First-principles data

compound  space group  method  result
TlGdTe<sub>2</sub>  R-3m  r2SCAN+rVV10  elastic constant (C11) 62.7 GPa; elastic constant (C12) 17.0 GPa; elastic constant (C13) 25.3 GPa; elastic constant (C33) 56.6 GPa; elastic constant (C44) 29.2 GPa; elastic constant (C14) 12.8 GPa
Am2Pd2Zn  Immm  r²SCAN  resistivity times mean free path along worst axis 23.5 ×10⁻¹⁶ Ω m²; spin polarisation of current -48 %
Y<sub>2</sub>In<sub>5</sub>Ge  Pmmm  r²SCAN  electrons per atom (filled shells, Y 4d) 2.3; band centre from the Fermi level (filled shells, Y 4d) -2.44 eV; electrons per atom (filled shells, In 5s) 1.1; band centre from the Fermi level (filled shells, In 5s) -5.54 eV; electrons per atom (filled shells, In 5p) 1.9; band centre from the Fermi level (filled shells, In 5p) -3.27 eV
BaTaH<sub>7</sub>  P2<sub>1</sub>  r²SCAN  distance to the next valence band 1.73 eV